Computed values

InGaZnO₄ (amorphous, low density, 5.24 g/cm³), O atom (bonded to 1 Ga and 2 Zn; 3.12 Å from the defect) at an O vacancy holding one H (charge -1; as H on metal; the missing O was bonded to 1 In and 2 Zn; nearest metals Zn at 1.9 Å, In at 2.4 Å, Zn at 2.8 Å, Ga at 3.2 Å and Ga at 3.4 Å); LAK on r²SCAN geometries (remark: such values missed their lab check; a learned potential made the glass; metals trap two of the electrons, and in HSE06 such forms are almost never as stable as charge +1); ¹⁷O quadrupolar coupling constant C_Q 4.97 MHz